First-principles data

wurtzite AlN [P63mc], Zr on Al's site, neutral, 1 unpaired electron; r2SCAN + T-matrix (remark: not checked against measurements; leaves out scattering by the defect's spin or reorientation; the change in the bonds probably reaches beyond the atoms calculated; the force constants are rough); first (lowest) phonon-scattering resonance frequency, from phase shifts, whether sharp or broad: 1.8 THz
bare Rh(111), ordered monolayer of the amine C8H19N (R-NH2 → RNH2*, R = octyl), 4.02 molecules per nm², 1 per cell; r2SCAN+rVV10 on rev-vdW-DF2 geometries (remark: not checked against measurements); SAM formation energy per molecule vs the unfunctionalized surface and gas-phase precursor (negative if exothermic): -1.89 eV; φ (uncoated substrate): 5.24 eV
cubic yttrium(III) oxide, Sn hopping between interstitial positions, path: the lowest for long-range travel, charge +4; DFT-r2SCAN (remark: not checked against measurements); ΔP$_{min}$, lowest principal value of the transition-state elastic dipole tensor less the orientational average of the ground-state one (P > 0 for expansion): -8.7 eV; middle eigenvalue of ΔP = P$_{saddle}$ − ⟨P$_{ground}$ state⟩, with ⟨ ⟩ the average over orientations (positive for lattice expansion): 8.5 eV; max. principal value of the migration dipole tensor, transition state minus orientational average of the ground state (> 0 for expansion): 22.1 eV
amorphous HfO$_2$ film on amorphous InGaZnO$_4$, O atom (bonded to 2 Hf at 1.98 Å with an angle of 169°; 1.0 Å from the defect's centre; 2.4 Å into the amorphous HfO2 from the interface) at an O vacancy (charge 0; 1.9 Å into the amorphous HfO2 from the interface) in a stack; DFT-HSE06 (remark: one small model of the interface; includes a wider rearrangement of the stack; atoms move off their sites; the carrier is trapped on other atoms nearby); IAO atomic charge of oxygen in the electronic ground state: -0.77 e
hydroxylated monoclinic HfO2(-111), with 2.3 terminal OH and 2.3 bridging OH per nm², band of the O-H stretch of hydrogen-bonded OH bonded to two Hf (the lower in wavenumber of 2 such; one mode per cell) at the reacting site after the step O-H* + Si(nPr)Cl3 → O-Si(nPr)Cl2* + HCl, 1.3 nm² cell; DFT-PBEsol (remark: not checked against measurements; the product may have lower forms; rough, from few k-points); IR intensity per cell summed over both in-plane directions: 2400 km/mol
hexagonal ruthenium metal [P6$_3$/mmc, #194], (0001) cleavage through a layer of substitutional As on Ru sites, Γ_As = 3.95 nm⁻² (1 per 4 primitive 2D cells), cell charge q = 0, cleaved between atomic planes spaced by 2.13 Å; PBEsol on rescaled r2SCAN geometries (remark: not checked against measurements; may be of another magnetic state); W$_{sep}$(with As) − W$_{sep}$(pure) per As atom for rigid cleavage: -2.01 eV; maximum traction under rigid separation (estimated at the r2SCAN peak-traction opening): 34.1 GPa; estimated change in peak cohesive stress (σ$_{max}$ − σ$_{max}$,pure)/σ$_{max}$,pure at the r2SCAN peak-traction opening: -19.0 %
hydroxylated α-cristobalite SiO$_2$(101) (single silanols, 4.9 OH/nm²), band of the Hf-Cl stretch of Cl bonded to Hf (the higher in wavenumber of 2 such; one mode per cell) at the reacting site after the step Si-O-H* + HfCl4 → Si-O-HfCl3* + HCl (earlier: SiCl4 binds at O-H and loses Cl as HCl, then H2O replaces the grafted group's Cl with OH, releasing HCl (three times)), lateral cell size 1.6 nm²; DFT-PBEsol (remark: such values missed their lab check in r2SCAN+rVV10; the product may have lower forms; less sure, as it couples to atoms that were held); harmonic vibrational frequency: 374 cm^-1
cubic MgZn$_3$Se$_4$ [P$\bar{4}$3m, #215], $\mathrm{Si_{Zn}}$, alloy with an ordered atomic arrangement; DFT-r2SCAN (remark: this charge state isn't settled); net atomic charge of Si from Bader analysis, defect charge state +2: 2.18 e; net atomic charge of Si from Bader analysis, defect charge state 0: 0.85 e
amorphous In-Zn mixed oxide with a molar In-to-Zn ratio of 1:1, O atom (bonded to 4 In; 3.31 Å from the defect) at interstitial H (charge +1; as a hydroxyl; nearest metals In at 2.6 Å, In at 2.6 Å, In at 2.8 Å, Zn at 2.9 Å and Zn at 3.1 Å); LAK on r2SCAN geometries (remark: such values missed their lab check; a learned potential made the glass); electric quadrupole coupling constant C_Q of the O-17 nucleus: 2.34 MHz
the aqueous cleavage of the Hf-O bond of HfF3-OSi(OH)3 (a cluster model of a silicate of Hf) by HF with H3O⁺, 3 further explicit waters, etchant at 1 mol/L, its parts already together, a second alternative to the lowest path found, a path on which the metal first binds the new group; PBE0-D3(BJ)/SMD//B3LYP-D4 (remark: this method missed its lab check; the metal has fewer neighbors than in many solids, so may react far more easily than its film; the metal may hold too few waters; ωB97M-V's barriers on metals are below measured ones; forms with a further bridge, which can be much lower, were left out); Gibbs free energy barrier at 25 °C (largest rise from the reactants or any preceding minimum): 45.7 kJ/mol
P_1 on Mg(0001); RPBE (remark: the same calculation in r2SCAN+rVV10 missed its lab check on barriers); hopping diffusion barrier E$_{hop}$ along the lowest-barrier direction: 0.177 eV
the gas-phase dissociative ionization e⁻ + Hf(allyl)(NMe2)3 → Hf(NMe2)3 + allyl⁺ + 2 e⁻; ωB97M-V//ωB97X-D3(BJ) (remark: not checked against measurements); thermodynamic threshold (T = 0 K): 11.08 eV